[hybrid DFT (HSE06)] indium gallium zinc oxide (InGaZnO4) (space group P2/m), O interstitial (O_i), cation-ordered cell, minimum-energy defect configuration for every charge state (remark: not checked against measurements): (+/0) donor level above the valence band = 0.79 eV, pressure coefficient of ε(+1/0) − EV = -25 meV/GPa, pressure dependence of the (+1/0) level depth below EC, d(EC − ET)/dP = 48 meV/GPa
[PBEsol (partly with r2SCAN force constants) + T-matrix and Boltzmann transport] 4H-carborundum (space group P6_3mc), C-site Ti (Ti_C), 4H, C(h) site, q = +2, Ti off-site in an interstitial-vacancy-like geometry, no phonon-carrier scattering, isotropic average (remark: the same calculation in r2SCAN missed its lab check on dopants that give free carriers; the defect's scattering is probably a little low; from a small supercell, whose images affect the defect strongly): κph (T = 300 K, n_def = 1 × 10¹⁷ cm⁻³) = 423 W/mK, κL at 300 K with 1 × 10¹⁸ defects/cm³ = 401 W/mK, lattice thermal conductivity at 300 K for a defect concentration of 1 × 10¹⁹ cm⁻³ = 297 W/mK, lattice thermal conductivity at 300 K for a defect concentration of 1 × 10²⁰ cm⁻³ = 144 W/mK
[DFT (r2SCAN)] tantalum metal (Ta) (space group Im-3m), tensile axis [111], superimposed isotropic tension held at 2 GPa, remaining stresses relaxed, with the hydrostatically expanded crystal as the stress and strain reference: length of the most stretched Ta–Ta bond at 0% tensile strain = 2.870 Å, length of the most stretched Ta–Ta bond at 1% tensile strain = 2.899 Å, length of the most stretched Ta–Ta bond at 2.5% tensile strain = 2.942 Å, length of the most stretched Ta–Ta bond at 5% tensile strain = 3.014 Å, length of the most stretched Ta–Ta bond at 7.5% tensile strain = 3.085 Å, length of the most stretched Ta–Ta bond at 8.8% tensile strain = 3.121 Å
[rev-vdW-DF2] the reaction Al(N(CH3)2)2(Cp)* → Al(N(CH3)2)(Cp)* + N(CH3)2* on Al-terminated Al3Ti(110): Al–N distance in the transition state, breaking bond = 2.97 Å, magnitude of the TS imaginary frequency with the slab atoms held fixed = 129 1/cm, Q_ads^TS (Bader, net) = -1.47 e, ΔE_ZPE‡ for the forward reaction = -0.05 eV
[rev-vdW-DF2] the reaction Mo(NH2)I3* → MoI3* + NH2* on Mo/N-terminated β-Mo2N(001) (remark: the program warned about an electronic state; further bonds break past the saddle): Mo–N distance in the transition state, breaking bond = 2.65 Å, magnitude of the TS imaginary frequency with the slab atoms held fixed = 149 1/cm, Q_ads^TS (Bader, net) = -1.18 e, ΔE_ZPE‡ for the forward reaction = -0.05 eV
[DFT (r2SCAN)] ZrO2, polar orthorhombic phase (Pca21), (111) thin film under +2% epitaxial strain, equal biaxial, single-domain, Cartesian 1 along the longest lattice vector, 3 along +P with fluorite as the zero of polarization (remark: not checked against measurements): C44 = 79 GPa, C55 = 60 GPa, C66 = 100 GPa
[B2GP-PLYP-D3(BJ)//ωB97X-D3(BJ)] gas-phase dissociation MoCl2(NCMe) → MoCl(NCMe) + Cl, NCMe: acetonitrile (remark: not checked against measurements; a ground state's spin is unsure): ΔE_diss(0 K) = 4.36 eV
[r2SCAN+rVV10] 4-atom In cluster on α-SiO2(101) (cristobalite) with a surface F density of 4.9 nm⁻², lowest-energy structure found, unreacted with the surface (remark: this method missed its lab check): Eb = [n E_adatom/slab − E_cluster/slab − (n − 1) E_slab]/n = 1.11 eV, binding energy per atom relative to free atoms (positive = bound) = 1.40 eV, dissociation energy into adsorbed 2-atom and 2-atom clusters = 2.04 eV
[r2SCAN ΔSCF on r2SCAN+rVV10 geometries] p(2×1)-O/Mo(110) (0.5 ML, threefold hollow), surface Mo atom (bonded to 2 O and 10 Mo, and to Zn of the adsorbate; 1.1 Å below the adsorbate-free surface's top heavy atom) beside reacted ZnEt2 (split into C2H5Zn (on Mo) and C2H5 (on Mo)), surface coverage 0.89 nm⁻² (remark: its lab check passed, but had no case like this; other products may be lower): Mo 3d5/2 binding energy (referenced to the Fermi level, calibrated to one measured line) = 228.23 eV, Mo 3d5/2 binding energy shift relative to the substrate peak = 0.34 eV, Mo 3d5/2 CLS in the initial-state approximation, relative to the substrate peak = 0.40 eV, final-state contribution to the Mo 3d5/2 core-level shift relative to the substrate peak = -0.06 eV
[optB88-vdW//r2SCAN+rVV10] amorphous HfO2 film surface with an areal OH density of 6.7/nm², full inhibitor layer of pentanenitrile (bound by BuCN + H* → C5H10N*), supercell area 1.19 nm², surface density 3.3 molecules per nm² (remark: r2SCAN+rVV10 missed its lab check on layers' densities and losses; one patch of a glass that a learned potential made; this layer may not form): mean energy of reaction per molecule = -1.37 eV, reaction energy for reinstating the most weakly bound molecule in the layer = -1.39 eV
[rev-vdW-DF2] oxygen adatom on the aluminum-terminated RuAl(100) surface (remark: this method missed its lab check): ΔEf [H2O(g)/H2(g) reference] = -1.11 eV
[r2SCAN+rVV10] hydrogenated amorphous silicon carbide (SiC:H) with 42% H (modelled as Si40C44H60), reaction Si-H + HCl → Si-Cl + H2 of one molecule with one Si-H bond, at one 1.51 Å bond picked as typical, with the attacked Si bonded to 1 H and 3 C, and the leaving H to 1 Si (remark: this method missed its lab check on reaction energies; the glass is a bond-switching model): change in Gibbs free energy for reaction plus byproduct release to the gas at 1 bar per gaseous species and 25 °C = -0.18 eV, change in Gibbs free energy for reaction plus byproduct release to the gas at 1 bar per gaseous species and 400 °C = -0.07 eV, change in Gibbs free energy for reaction plus byproduct release to the gas at 1 bar per gaseous species and 900 °C = 0.04 eV
[rev-vdW-DF2] dissociation of adsorbed CH3CH into adsorbed CH2CH and H on the Al/Sc-terminated Al3Sc(111) surface (remark: not checked against measurements): reaction energy for separately adsorbed reactants and products = 0.54 eV
[DFT (r2SCAN)] amorphous In-Ga oxide (In:Ga = 3:1), In atom (bonded to 5 O; 3.74 Å from the defect) at an O vacancy (charge 0; the missing O was bonded to 2 In and 1 Ga; nearest metals Ga at 1.6 Å, In at 2.2 Å, In at 2.6 Å, Ga at 3.0 Å and In at 3.6 Å) (remark: not checked against measurements; a learned potential made the glass; with the core hole its sign may differ): initial-state In 1s core-level binding energy shift relative to the In average in the defect-free film = -0.12 eV, initial-state ΔBE(In 1s) vs. the same atom without the defect = -0.10 eV
[PBE0-D3(BJ)] gas-phase reaction AsH2(OH) → AsH2 + OH: reactant As-O distance to the leaving group = 1.796 Å, total Wiberg-Mayer bond order to the leaving ligand = 0.85, relaxed force constant of the cleaved bond, before cleavage = 347 N/m, QTAIM charge of the leaving ligand in the reactant = -0.59 e, vertical bond dissociation energy, electronic energy only = 328 kJ mol⁻¹
[r2SCAN+rVV10 with HSE06 band edges] As1 Ge1 Se1 (space group Pnna), Se-site Sb (Sb_Se), optimal growth conditions for doping, Sb at 0 eV and Se at -0.5 eV on a chemical-potential scale where the pure elements are 0 (remark: not checked against measurements): ΔEf(q = +1) with the Fermi energy at the VBM = 0.51 eV, ΔEf(q = 0) with the Fermi energy at the VBM = 1.08 eV, ΔEf(q = -1) with the Fermi energy at the VBM = 2.43 eV, E_form (EF at midgap) = 1.08 eV
[DFT (LDA)] layer-ordered wurtzite AlN with B on 8.33% of cation sites, filling one basal plane after the next adjacent one, Al44B4N48 supercell, zero stress: static dielectric constant perpendicular to c at fixed strain = 8.62, clamped static relative permittivity along the c axis = 9.75
[RPBE//rev-vdW-DF2] VF3 (space group R-3c) (remark: not checked against measurements; open d shells are described poorly without a U): ΔfH at T = 298 K, harmonic, referenced to V(s) + F2(g) at p(F2) = 1 bar = -2.766 eV per atom
[RPBE//rev-vdW-DF2] Ru(EtCp)2 adsorbed on Ru(10-15) precovered with 1.2 (EtCp) per nm², 1.69 nm² surface supercell (remark: the same calculation in rev-vdW-DF2 missed its lab check on clean surfaces; an adsorbed state may be short-lived): adsorption energy, with more negative values meaning stronger binding = 0.87 eV, adsorption energy relative to that on the clean surface (positive = destabilized) = 0.57 eV
[PBEsol on HSE06 geometries] SiO2 on Si0.75Ge0.25(001) strained to Si, O dangling bond (backed by one Si) (charge -1; 5.5 Å into the amorphous SiO2 from the interface; nearest its centre are O at 0.0 Å, Si at 1.5 Å and O at 2.7 Å) in a stack (remark: atoms' shifts narrowly missed their lab check; one small model of the interface; the alloy is an ordered stand-in): defect-induced O 1s core-level binding-energy shift without final-state effects, for an individual atom 0.0 Å from the defect centre = -4.05 eV, defect-induced Si 2p core-level binding-energy shift without final-state effects, for an individual atom 1.5 Å from the defect centre = -2.50 eV, defect-induced initial-state O 1s binding-energy shift averaged over 2 atoms 2.7 Å from the defect center (lower-valued of 2 site types at that distance) = -1.48 eV, change in O 1s binding energy on introducing the defect (initial-state model, single atom, higher in value of 2 kinds of site 2.7 Å from the defect centre) = -1.36 eV, defect-induced O 1s core-level binding-energy shift without final-state effects, for an individual atom 3.0 Å from the defect centre = -1.26 eV, defect-induced ΔEB(O 1s) (initial state, one atom 3.1 Å from the defect center, lower of 2 distinct values there) = -1.04 eV
[transition-state theory on rev-vdW-DF2//r2SCAN+rVV10] amorphous Si3N4 with 4.3×10¹⁴ cm⁻² NH2 and 4.3×10¹⁴ cm⁻² NH, reaction [C4H10N]H* + Ru(EtCp)2 → [C4H10N]Ru(EtCp)* + EtCpH (Ru(EtCp)2 = bis(ethylcyclopentadienyl)ruthenium) at a full inhibitor layer of butylamine (bound by BuNH2 → C4H11N*; 1.7 per nm²), less one molecule per cell,, 1.16 nm² surface unit cell, gas-phase pressure of 10 Pa (remark: not checked against measurements; from a constrained structure, not a true saddle; its edge-sharing tetrahedra may be unusually reactive; one patch of a glass that a learned potential made; the final products' energy is unknown; the slab has a lower form; with estimated vibrations): log10 of the net turnover frequency in s⁻¹ at 150 °C, neglecting competing reactions = -46.8, log10 of the net turnover frequency in s⁻¹ at 250 °C, neglecting competing reactions = -38.2, log10 of the net turnover frequency in s⁻¹ at 350 °C, neglecting competing reactions = -32.3
[r2SCAN + transition-state theory with r2SCAN vibrations] Al4 Ca1 (space group I4/mmm), Ca-rich by 0.2 at.% (remark: this method missed its lab check on diffusion in compounds; a lower path may exist): Ea of Ca net-transport diffusivity (not tracer) at 300 °C, ∥ c = 2.37 eV, log₁₀(Dc / cm² s⁻¹) for net Ca transport at 100 °C (non-tracer) = -33.3, log₁₀(Dc / cm² s⁻¹) for net Ca transport at 300 °C (non-tracer) = -22.2, log₁₀(Dc / cm² s⁻¹) for net Ca transport at 400 °C (non-tracer) = -19.1, frequency factor D0 for net transport of calcium along c, as distinct from tracer diffusion = 0.04 cm²/s, activation volume for net-transport (non-tracer) diffusion of Ca along the c axis = 0.83 atomic volumes
[scalar-relativistic Hartree-Fock] isolated neutral Na–Mg atom pair, lowest-lying state found, measured from the free-atom dissociation limit (remark: not checked against measurements): interatomic potential at 1.4 Å = 9.272 eV, interatomic potential at 1.5 Å = 7.294 eV, interatomic potential at 1.6 Å = 5.892 eV, interatomic potential at 1.8 Å = 4.021 eV, interatomic potential at 2 Å = 2.668 eV, interatomic potential at 2.2 Å = 1.712 eV
[hybrid DFT (HSE06)] diamond cubic Si (space group Fd-3m), interstitial Y, in its lowest form at each charge: minimum eigenvalue of the elastic dipole tensor P(q = +2), electron chemical potential at the VBM (positive for a defect that expands the host) = 15.1 eV, elastic dipole tensor, middle principal component, q = +2, EF at VBM, positive if the defect expands the lattice = 15.7 eV, elastic dipole tensor, max. principal value (q = +2, EF at VBM, > 0 for expansion) = 15.7 eV